At the HSE06-D3(BJ)//r²SCAN+rVV10 level, the reaction Hf* + 4 Cl* + 4 Hhfac(g) → Hf vacancy + Hf(hfac)4(g) + 4 HCl(g) at a top Hf atom (originally bonded to 4 O and 3 Cl) on chlorinated (-111) facet of m-HfO2 carrying 9.2 Cl per square nanometre (1.31 nm² cell) (remark: r2SCAN+rVV10 missed its lab check on which materials etch; includes the strain of a crowded layer; may include a rearrangement of the surface) shows a ΔE_rxn per atom removed (overall reaction) of 0.86 eV.

According to HSE06-D3(BJ)//r²SCAN+rVV10, the etch reaction SnF4(s) + 3 CH4(g) → SnF(CH3)3(g) + 3 HF(g) of SnF4 in its bulk form (I4/mmm) (remark: only r2SCAN+rVV10 has a lab check's verdict) has a ΔE_rxn per atom removed (overall reaction) of 3.43 eV.